Task: estimate the PBEsol+SOC + Landauer transport result for Ni at the Σ9 (114)[11̄0] symmetric tilt grain boundary in bcc W (W-site substitution, solute areal density 4.69 nm⁻²) (remark: the same calculation in r2SCAN missed its lab check on pure metals' clean boundaries; the functionals differ widely on the added resistance; may not be converged).
Answer: specific resistance added to the clean boundary's 0.17 fΩ m², specific resistance 1.77 fΩ m², mean electron reflection probability 58.8 % and Landauer conductance per area 0.3325 ×10¹⁵ S/m²